Computed values

r²SCAN run on MnIr3 (I4/mmm) finished: minimum anti-site pair energy = 0.47 eV
r²SCAN run on Li3Ni2Al4 (P-3m1) finished: minimum anti-site pair energy = 0.78 eV
r2SCAN+rVV10 run on AgIn3Sb2Te2 (P-4m2) finished: minimum anti-site pair energy = 0.48 eV
r2SCAN+U run on Ruddlesden-Popper Sr3Fe2O6 (I4/mmm) finished: minimum anti-site pair energy = 3.99 eV
r2SCAN+rVV10 run on Cs2Pt2Cd (R-3m) finished: minimum anti-site pair energy = 0.02 eV
r²SCAN run on Ta3Al (Cmcm) finished: minimum anti-site pair energy = 1.32 eV
HSE06 run on wurtz-stannite Li2CdSnS4 finished: minimum anti-site pair energy = 0.29 eV
HSE06 run on CdGeP2 chalcopyrite finished: minimum anti-site pair energy = 1.68 eV
r²SCAN run on VFeCoGa (F-43m) finished: minimum anti-site pair energy = -0.04 eV
r²SCAN run on Zr6Cu7Zn16 (Fm-3m) finished: minimum anti-site pair energy = 0.11 eV
r2SCAN+rVV10 run on Sr2Bi2Te5 (P-3m1) finished: minimum anti-site pair energy = 0.41 eV
r²SCAN run on ScMn2Pt9 (P4/mmm) finished: minimum anti-site pair energy = 0.10 eV
r²SCAN run on Nd2Ga2Te (R-3m) finished: minimum anti-site pair energy = 3.45 eV
r2SCAN+rVV10 run on GeSb4Se4 (P-3m1) finished: minimum anti-site pair energy = 0.05 eV
r²SCAN run on MnCo3Ge2 (P-3m1) finished: minimum anti-site pair energy = 0.03 eV
r²SCAN run on PtTh4Te4 (C2/m) finished: minimum anti-site pair energy = 1.69 eV
r²SCAN run on Ca3Pd6Bi5 (Immm) finished: minimum anti-site pair energy = 0.84 eV
r²SCAN run on ZnHfN2 (Pna21), elements: metals finished: minimum anti-site pair energy = 0.79 eV
r²SCAN run on CeIrSi (P213) finished: minimum anti-site pair energy = 2.48 eV
r²SCAN run on sulvanite-type Cu3TaSe4 finished: minimum anti-site pair energy = 3.35 eV
r²SCAN run on Sc8OsPt2 (C2/m) finished: minimum anti-site pair energy = 0.39 eV
r²SCAN run on HfSbTe (Immm) finished: minimum anti-site pair energy = 0.74 eV
r2SCAN+rVV10 run on Sc5SbTe5 (C2/m) finished: minimum anti-site pair energy = 0.41 eV
r²SCAN run on Pr3Ni2Sn7 (Cmmm) (remark: another defect is cheaper) finished: minimum anti-site pair energy = 1.59 eV
r²SCAN run on LaAl3Ge3 (R-3) finished: minimum anti-site pair energy = 1.97 eV
r²SCAN run on AgZn3InS5 (P1) finished: minimum anti-site pair energy = 0.12 eV
r²SCAN run on DyAl (Pm-3m) finished: minimum anti-site pair energy = 1.84 eV
r2SCAN+rVV10 run on AgInGeSe4 (I-4) finished: minimum anti-site pair energy = 0.63 eV
r²SCAN run on RbLiS (P4/nmm) finished: minimum anti-site pair energy = 2.42 eV
r²SCAN run on Cu2GeSe2S (Imm2) finished: minimum anti-site pair energy = 1.00 eV
r²SCAN run on FeV2Se4 (C2/m) finished: minimum anti-site pair energy = -0.02 eV
r²SCAN run on Cu2CdGeTeS3 (Cm) finished: minimum anti-site pair energy = 0.32 eV